A15 W3Si was studied in GGA-PBEsol, where its DOS near EF (about ±0.4 eV) equals 0.434 states/eV per atom, its Voigt–Reuss–Hill shear modulus equals 149.7 GPa, its polycrystalline Young's modulus (Hill) equals 384.4 GPa, its C11 equals 562.5 GPa, its C12 equals 163.7 GPa and its C44 equals 123.4 GPa. CaMg14Hf in P4/mmm was studied in HISS, where its DOS near EF (about ±0.4 eV) equals 0.449 states/eV per atom. Pt3Bi2Se2 in I213 was studied in AM05, where its DOS near EF (about ±0.4 eV) equals 0.260 states/eV per atom. As substituting for Ge in Ti4Co7Ge6 in Im-3m (1 in 12) was studied in DFT-LDA, where its DOS near EF (about ±0.4 eV) equals 0.822 states/eV per atom. A S-for-P substitution (site 1 of 3) in ordered InP0.375Sb0.625 in P4mm (on 1 of 6 sublattice sites) was studied in HSE, where its DOS near EF (about ±0.4 eV) equals 0.319 states/eV per atom. Within r²SCAN, L21 ZrNi2Ga is found to have a DOS near EF (about ±0.4 eV) of 0.694 states/eV per atom. Within r²SCAN, ruthenium is found to have a DOS near EF (about ±0.4 eV) of 0.781 states/eV per atom. A neutral vacancy on the W sublattice in NbWMo2 in P4/mmm (supercell of 32 atoms) was studied in HISS, where its DOS near EF (about ±0.4 eV) equals 0.497 states/eV per atom. Within HSE12s, a neutral vacancy on the Sn sublattice in Sc2Pd2Sn in R-3m (supercell of 35 atoms) is found to have a DOS near EF (about ±0.4 eV) of 0.329 states/eV per atom. Mg5IrPt4 in P4/mmm was studied in r2SCAN+SOC (remark: doubtful), where its DOS near EF (about ±0.4 eV) equals 0.343 states/eV per atom. Within DFT-LDA, Zr3O in P6322 is found to have a DOS near EF (about ±0.4 eV) of 0.728 states/eV per atom. Within OFR2, neutral Y on the In site in Y3Pd2In3 in P31m (supercell of 24 atoms) is found to have a DOS near EF (about ±0.4 eV) of 0.591 states/eV per atom. Within r²SCAN, a Ga-for-Al substitution (site 6 of 6) in PtNiCu2Al6 in P3m1 (on 1 of 24 sublattice sites) (remark: doubtful) is found to have a DOS near EF (about ±0.4 eV) of 0.184 states/eV per atom. Within SG4, a vanadium-for-W substitution in hR24-tungsten triboride (12.5% V substitution) is found to have a DOS near EF (about ±0.4 eV) of 0.097 states/eV per atom. Within optPBE-vdW, V2Ru3Zn in P4/mmm is found to have a DOS near EF (about ±0.4 eV) of 0.716 states/eV per atom. Pt substituting for Ru (site 1 of 2) in HfZr5Ru4 in P4/mmm (12.5% Pt) was studied in optB88-vdW, where its DOS near EF (about ±0.4 eV) equals 0.667 states/eV per atom. Within r²SCAN, CrIrPt2 in P4/mmm is found to have a DOS near EF (about ±0.4 eV) of 0.990 states/eV per atom, a spin polarisation near the Fermi level of 48.09 % and a maximum site-projected spin moment of 2.956 μ_B. CoNi2Sn4 in R-3m was studied in rev-vdW-DF2, where its DOS near EF (about ±0.4 eV) equals 0.567 states/eV per atom. Within HSE, a neutral vacancy on the Cu sublattice (9-fold site) in Hf3Cu4Si2 in P-62m (supercell of 27 atoms) is found to have a DOS near EF (about ±0.4 eV) of 0.286 states/eV per atom. Au8Ag3In2 in Cmmm was studied in HSE, where its DOS near EF (about ±0.4 eV) equals 0.269 states/eV per atom. A neutral Cu-on-Au antisite in PtAu2Cu4 in I4/mmm (28-atom cell) was studied in r²SCAN, where its DOS near EF (about ±0.4 eV) equals 0.319 states/eV per atom. Zr5Cu3 in P4/mmm was studied in HSEsol, where its DOS near EF (about ±0.4 eV) equals 0.656 states/eV per atom. Sr6AgIn in Fmmm was studied in optPBE-vdW, where its DOS near EF (about ±0.4 eV) equals 0.991 states/eV per atom. A Mn-for-Fe substitution in iron monosilicide in Pm-3m (on 1 of 16 sublattice sites) was studied in r2SCAN+rVV10 (remark: doubtful: the average over energy may be far from the value at the Fermi level itself, and can even change the other way), where its DOS near EF (about ±0.4 eV) equals 0.137 states/eV per atom. Hf4Zr2MnZn5 in Cm was studied in optPBE-vdW, where its DOS near EF (about ±0.4 eV) equals 0.534 states/eV per atom. Within OFR2, Cd substituting for Ag (site 3 of 3) in Ag6Zn6Sn in C2/m (1 in 12) (remark: doubtful: the cells may differ in a second way, such as a distortion that only some of them made, so their differences needn't come from the stated change) is found to have a DOS near EF (about ±0.4 eV) of 0.252 states/eV per atom. W4Mo3 in R3m was studied in r²SCAN, where its DOS near EF (about ±0.4 eV) equals 0.495 states/eV per atom. Within GGA-PBEsol, a Sc-for-Zr substitution (6-fold site) in hexagonal zirconium monoxide (11.1% Sc substitution) is found to have a DOS near EF (about ±0.4 eV) of 0.164 states/eV per atom. Within HSE, a Nb-for-Ti substitution (next to 2 As and 10 Ti) in Ti3As in I-4 (on 1 of 24 sublattice sites) is found to have a DOS near EF (about ±0.4 eV) of 0.497 states/eV per atom. bcc tantalum was studied in HSE, where its DOS near EF (about ±0.4 eV) equals 1.079 states/eV per atom. AgSn4Sb5 in I4/mmm was studied in rSCAN, where its DOS near EF (about ±0.4 eV) equals 0.473 states/eV per atom. Within HSE, Y2RhPt5 in Pbam is found to have a DOS near EF (about ±0.4 eV) of 0.636 states/eV per atom.